DFT results

[r2SCAN+rVV10] zinc(0001)/silicon carbide (110) (zinc blende structure) (remark: this method failed its lab check): ideal work of separation (W_sep) = 1.75 J m-2, W_adh (upper limit 2 × metal surface energy) = 1.15 J m-2, contact angle θ = 0 degrees
[HSE06+SOC] AlSb/In0.1875Ga0.8125Sb on In0.1875Ga0.8125Sb(001): conduction band offset E_c(In0.1875Ga0.8125Sb) − E_c(AlSb) = -0.661 eV, valence band offset E_v(AlSb) − E_v(In0.1875Ga0.8125Sb) = -0.471 eV, calculated band gap E_g of AlSb = 1.504 eV, calculated band gap E_g of In0.1875Ga0.8125Sb = 0.372 eV